First-principles data

Compound	Space group	Case	Functional	Remark	Result
β-Si3N4(0001) with OH and NH coverages of 6.0 and 6.0 nm⁻²	-	band of the Si-O stretch of OH bonded to Si (mixed with the antisymmetric Si-N stretch of NH bonded to two Si; one mode per cell) at the reacting site after the step O-H* + HfCl4 → O-HfCl3* + HCl, lateral cell size 1.5 nm²	HSE06-D3(BJ)	the product may have lower forms	d_avg of the bonds involved in the stretching mode 1.631 Å
second TS in the aqueous Ga-N bond-breaking reaction between HCl and the GaF2(H2O)-NHGa(OH)2(H2O) cluster model of GaN	-	3 further explicit waters, etchant at 1 mol/L, its parts already together, a path on which the metal first binds the new group; at this point: Ga-N breaks and H transfer	B3LYP-D4/C-PCM	-	Ga–N distance to the leaving group 2.843 Å; unsigned wavenumber of the imaginary mode 182 cm^-1
trigonal W2C	P-31m, #162	migration of the Mg interstitial	r2SCAN meta-GGA	-	QTAIM (Bader) net atomic charge of Mg at the saddle point 1.53 e; local magnetic moment on Mg in the transition state 0 μ_B; defect relaxation volume in the saddle-point configuration 15.8 Å3; minimum Mg-C distance at the transition state 2.20 Å; minimum Mg-W distance at the transition state 2.35 Å
cation-deficient rocksalt ZnO with 12.5% Y and 6.25% compensating vacancies on the cation sublattice	-	unstressed, disorder represented by a single Zn39Y6O48 quasirandom cell	r2SCAN+rVV10	this method missed its lab check	relative energy (wurtzite phase = 0) 44.8 meV per formula unit
cubic TaN	Fm-3m, #225	unsupported (100) film with a thickness of 0.44 nm, made, 2-monolayer film, J ∥ [011], 300 K	RPBE on rescaled r2SCAN geometries	not checked against measurements	ballistic electrical conductance per unit width with a rigid -0.2 eV shift of the Fermi level 9.51 G₀/nm; ballistic electrical conductance per unit width with a rigid -0.1 eV shift of the Fermi level 9.86 G₀/nm; ballistic electrical conductance per unit width with a rigid +0.1 eV shift of the Fermi level 10.6 G₀/nm; ballistic electrical conductance per unit width with a rigid +0.2 eV shift of the Fermi level 10.7 G₀/nm
(CH3)3CNH2* → CH3C(CH2)(CH3)NH2* + H* on acac-precovered Mo(110) (2.3 acac/nm²)	-	1.75 nm² cell, acac: acetylacetonate	harmonic transition-state theory on optB88-vdW//rev-vdW-DF2	the same calculation in rev-vdW-DF2 missed its lab check on clean surfaces' barriers; the layer has a lower arrangement that the search missed; may be too fast, as any rise to the separated fragments isn't counted	log10 of the forward rate constant in s⁻¹ at 200 °C 5.4; log10 of the forward rate constant in s⁻¹ at 300 °C 6.7; log10 of the forward rate constant in s⁻¹ at 400 °C 7.6
Ir	Fm-3m	Ti-H pair (Ti on Ir's site and interstitial H), 108-site supercell, 3.37 Å apart, sharing 3 host neighbours, H beside 6 Ir	r2SCAN meta-GGA	-	relaxation volume difference ΔΩ_rel (pair minus sum of isolated defects) 0.0 Å3; maximum host-atom displacement 0.05 Å; net Bader charge of titanium 1.58 e; minimum Ti-Ir distance 2.70 Å; distance of the titanium atom from its nominal lattice position 0.01 Å; net Bader charge of hydrogen 0.01 e
monoclinic HfO2	-	Si–N complex (Si(Hf)–N(i)), charge state +2, total spin 1/2, approximate point group C1	DD-PBE0 on HSE06 geometries	-	net spin magnetization summed over all Hf sites 0.03 electrons; net spin magnetization summed over all N sites 0.58 electrons; net spin magnetization summed over all O sites 0.39 electrons; net spin magnetization summed over all Si sites 0.01 electrons